DFT results

* indium- and yttrium-codoped wurtzite AlN, with 16.7% and 16.7% of cation sites occupied, respectively, cell and ions relaxed to zero stress, single Al32In8Y8N48 SQS cell: DFT-r2SCAN (remark: not checked against measurements) lattice constant a 3.295 Å, lattice constant c 5.217 Å
* ZrO2 in Pca21, Cr on Zr's site: DD-RSH-CAM (remark: less sure for a partly filled d or f shell; a charge may not be stable; the carriers may be the host's own; this method missed its lab check) transition level above valence band (-2/-3) 6.27 eV, transition level below conduction band (-2/-3) 0.19 eV
* polar orthorhombic (space group No. 29) ZrO2 with Si on 6.25% of cation sites and uncompensated V_O on 1.56% of the O sublattice, cell and ions relaxed to zero stress, single Zr30Si2O63 SQS cell, single-domain state, 1 along the long axis, 3 along P measured from the fluorite phase: r2SCAN+rVV10 (remark: not checked against measurements) elastic constant C44 80 GPa, elastic constant C55 55 GPa, elastic constant C66 94 GPa
* titanium-doped Hf0.5Zr0.5O2 in the polar Pca2_1 phase, Ti on 18.8% of cation sites, σ = 0, one Hf13Zr13Ti6O64 SQS supercell, coherent polarization reversal with polar/spacer layer exchange: r2SCAN+rVV10 mean travel of the anions relative to the cations 0.493 Å, effective charge of an anion over its travel -1.95 e
* amorphous organosilicate dielectric (SiCOH) with a CH2 bridge fraction of 0.25 (model composition Si32C16O48H32), reaction Si-O + NH3 → Si-NH2 + H-O of one molecule with one Si-O bond, at a typical Si–O–Si linkage of 136°, breaking bond 1.62 Å, target Si bonded to 4 O, leaving O to 2 Si: r2SCAN on r2SCAN+rVV10 geometries (remark: the same calculation in r2SCAN+rVV10 missed its lab check on reaction energies; the glass is a bond-switching model) reaction energy (from the free gas and the empty glass, negative if favourable) 1.43 eV
* two-atom system of uncharged Kr and Hf in free space, lowest-energy electronic state found: scalar-relativistic r2SCAN energy of the next electron configuration found above the lowest (3 Å apart) 0.04 eV, energy of the next electron configuration found above the lowest (3.25 Å apart) 0.02 eV
* rearranged NH2/NH-terminated amorphous Si3N4 after adsorption of 1.7 HCl/nm², removal of one surface atom as NH3(g), simulation cell with a 1.16 nm² cross-section parallel to the surface: HSE06//r2SCAN+rVV10 (remark: not checked against measurements; a rebuilt layer, which a real surface needn't reach; an upper bound; one patch of a glass that a learned potential made) removal energy (at the easiest site found, with any ligands taken from the surface) 2.58 eV
* a-BN with sp² hybridization, one H2 molecule, at one supercell's bottleneck, ringed by 9 B and 9 N atoms and centred 2.15 Å from the nearest atom of the empty host, with a closest H–N contact of 1.96 Å: r2SCAN+rVV10 (remark: the glass is a bond-switching model; for the intact gas, which may also react with the glass) length of the hop over the barrier 5.9 Å, largest net move of an atom of the glass in the hop over the barrier 0.1 Å, barrier of that single hop from its shallower side (at coarser settings) 0.45 eV, barrier of that single hop from its deeper side (at coarser settings) 0.53 eV
* a free-standing (110) film of 4 cation layers cut from rutile (P42/mnm) TiO2, 2×1 cell, with 5 H2O taken up on each face per 38 Å² cell: r2SCAN+rVV10 (remark: not checked against measurements) surface stress along the cell's 5.90 Å edge (positive if tensile) -0.05 N/m, surface stress perpendicular to the cell's 5.90 Å edge (positive if tensile) -0.23 N/m, magnitude of the shear surface stress along the cell's 5.90 Å edge 0.01 N/m
* gaseous Mo(OMe)4⁻, quartet, anion of: tetramethoxomolybdenum: ωB97X-D3(BJ) (remark: a ground state's spin is unsure) Hirshfeld charge on the Mo atom 0.64 e, Hirshfeld charge on each methoxo ligand -0.41 e, Hirshfeld spin population on the Mo atom 2.62, Hirshfeld spin population on each methoxo ligand 0.09
* gaseous AlF2(NH2)⁺, doublet, cation of: amidodifluoroaluminium: ωB97X-D3(BJ) Hirshfeld charge on the Al atom 1.00 e, Hirshfeld charge on each F atom -0.24 e, Hirshfeld charge on the amido ligand 0.48 e, Hirshfeld spin population on the Al atom 0.06, Hirshfeld spin population on each F atom 0.00, Hirshfeld spin population on the amido ligand 0.94
* gaseous [Ca(OEt)2]2: PBE0-D3(BJ) dipole moment 0.19 D, HOMO energy -6.36 eV, calculated HOMO-LUMO gap 5.29 eV, zero-point energy 729.9 kJ/mol, standard entropy at 298 K 669 J/(mol K), harmonic wavenumber of the strongest infrared band 1215 cm-1